First-principles data

| formula | space group | theory | result |
|---|---|---|---|
| Cu2YKAs2 | P-3m1, #164 | r²SCAN | formation energy -0.81 eV per atom |
| Bi4O4TeCl | Cmmm, #65 | r2SCAN+rVV10 | atomic volume 19.6 Å^3/atom |
| Rb2RuF6 | P-3m1 | GGA-PBE | atomic volume 17.7 Å^3/atom |
| TeO2 (tellurium dioxide) | P-42_1m, #113 | r2SCAN+D4 | energy of exfoliation 17.5 meV/Å² |